Simulation summary

Formula  Symmetry  System  Theory  Separation between the sulfur atom and each of its 4 nearest boron atoms [Å]  Stretching force constant between sulfur and each of its 4 nearest boron atoms [eV/Å²]
cubic BAs  F-43m  S on As's site, charge +1  HSE06  2.02  3.7